Simulation summary

compound, system, method, remark, result
gaseous LuMe3⁺, "doublet, cation of: trimethyllutetium", ωB97X-D3(BJ), -, vibrational zero-point energy 2.709 eV
gaseous PdH2, name: palladium dihydride, ωB97X-D3(BJ), "a species has a lower, rearranged form", vibrational zero-point energy 0.270 eV
gaseous FeCp(NH2)⁺, "quartet, cation of: amido(cyclopentadienyl)iron", ωB97X-D3(BJ), a structure keeps a stray imaginary mode, vibrational zero-point energy 2.962 eV
gaseous W(tBu)Cl5⁺, "doublet, rearranged, cation of: (tert-butyl)pentachlorotungsten", ωB97X-D3(BJ), -, vibrational zero-point energy 3.540 eV
gaseous GeMe3(OSiMe3)⁺, "doublet, cation of: trimethyl(trimethylsiloxy)germane", ωB97X-D3(BJ), -, vibrational zero-point energy 6.111 eV
gaseous LuOF⁺, "doublet, cation of: fluorooxolutetium", ωB97X-D3(BJ), -, vibrational zero-point energy 0.090 eV
gaseous Ta(tBu)F4⁻, "doublet, anion of: (tert-butyl)tetrafluorotantalum", ωB97X-D3(BJ), -, vibrational zero-point energy 3.484 eV
gaseous C5Me5H⁺, "doublet, cation of: pentamethylcyclopentadiene", ωB97X-D3(BJ), -, vibrational zero-point energy 6.342 eV
gaseous InMe2(dmp)⁻, "doublet, rearranged, anion of: (3-dimethylaminopropyl)dimethylindium (DADI)", ωB97X-D3(BJ), the ion is at best metastable, vibrational zero-point energy 6.419 eV
gaseous GaF(NH2), name: amidofluorogallium, ωB97X-D3(BJ), -, vibrational zero-point energy 0.724 eV; lowest harmonic frequency 174 cm^-1; highest harmonic frequency 3699 cm^-1
gaseous H2SO4⁻, "doublet, in loosely held pieces, anion of: sulfuric acid", ωB97X-D3(BJ), -, vibrational zero-point energy 0.984 eV; lowest harmonic frequency 36 cm^-1; highest harmonic frequency 3786 cm^-1
gaseous MoMe3⁺, "triplet, cation of: trimethylmolybdenum", ωB97X-D3(BJ), -, vibrational zero-point energy 2.817 eV
gaseous NiI2, name: nickel diiodide, ωB97X-D3(BJ), -, vibrational zero-point energy 0.039 eV
gaseous NHMe⁻, "singlet, anion of: methylaminyl radical", ωB97X-D3(BJ), -, vibrational zero-point energy 1.287 eV; lowest harmonic frequency 315 cm^-1; highest harmonic frequency 3382 cm^-1
gaseous SiCpF2⁻, "singlet, rearranged, anion of: (cyclopentadienyl)difluorosilicon", ωB97X-D3(BJ), -, vibrational zero-point energy 2.391 eV
gaseous ZrCpBr⁻, "quartet, anion of: bromo(cyclopentadienyl)zirconium", ωB97X-D3(BJ), a ground state's spin is unsure, vibrational zero-point energy 2.265 eV
gaseous SbOBr⁻, "doublet, anion of: bromooxoantimony", ωB97X-D3(BJ), -, vibrational zero-point energy 0.072 eV
gaseous CHBrI⁻, "singlet, anion of: bromoiodomethyl radical", ωB97X-D3(BJ), -, vibrational zero-point energy 0.380 eV
gaseous IrCp(PF3), name: (cyclopentadienyl)(trifluorophosphine)iridium, ωB97X-D3(BJ), a ground state's spin is unsure, vibrational zero-point energy 2.600 eV
gaseous Si(OMe)4⁺, "doublet, cation of: tetramethoxysilane", ωB97X-D3(BJ), -, vibrational zero-point energy 4.636 eV
gaseous SiMe3(NH2), name: aminotrimethylsilane, ωB97X-D3(BJ), -, vibrational zero-point energy 3.731 eV
gaseous RhCp(CO)(SMe2), name: carbonyl(cyclopentadienyl)(dimethyl sulfide)rhodium, ωB97X-D3(BJ), -, vibrational zero-point energy 4.675 eV
gaseous Si(NHSiMe3)⁻, "triplet, anion of: (trimethylsilylamido)silicon", ωB97X-D3(BJ), a ground state's spin is unsure, vibrational zero-point energy 3.423 eV
gaseous ClO2⁺, "singlet, cation of: chlorine dioxide", ωB97X-D3(BJ), -, vibrational zero-point energy 0.202 eV